{"formula": "BaPdHfSe3", "sg": "Cmcm", "xc": "r²SCAN", "Ba 5p PDOS per atom integrated over occupied states": 6.0, "Ba 5p-band center vs. VBM (occupied states) [eV]": -13.95, "Pd 4d PDOS per atom integrated over occupied states": 9.3, "Pd 4d-band center vs. VBM (occupied states) [eV]": -2.77, "Hf 5d PDOS per atom integrated over occupied states": 2.7, "Se 4p PDOS per atom integrated over occupied states": 4.8}
{"formula": "Sr2Ca6P", "sg": "Fm-3m", "xc": "r²SCAN", "volume-normalized absorption cross section of a small nanosphere in water (400–700 nm) [μm²/μm³]": 47, "volume-normalized absorption cross section of a small nanosphere in water (700–1350 nm) [μm²/μm³]": 14}
{"formula": "strontium palladium tin boride (Sr2Pd6SnB)", "sg": "#166", "xc": "r²SCAN", "dip position in the reflection spectrum [nm]": 720, "minimum reflectance of the dip [%]": 44}
{"formula": "V2W intermetallic", "sg": "#227", "xc": "r²SCAN", "computed band-gap energy [eV]": 0.00}